reaction CH3OH* + O* → CH3O* + OH* on the Ru(10-15) surface
functional: rev-vdW-DF2
remark: this method missed its lab check; the barrier may be too low, as DFT didn't follow the whole path
Ea relative to separately adsorbed reactants: 0.45 eV

adsorbed H2 + adsorbed O → adsorbed OH + adsorbed H over Mo(111)
functional: RPBE//rev-vdW-DF2
Ea relative to separately adsorbed reactants: 0.29 eV

reaction Me-amd* + O* → CH3NC(CH3)NCH2* + OH* on Rh(111), Me-amd: N,N'-dimethylacetamidinate
functional: rev-vdW-DF2
remark: this method missed its lab check
Ea relative to separately adsorbed reactants: 1.15 eV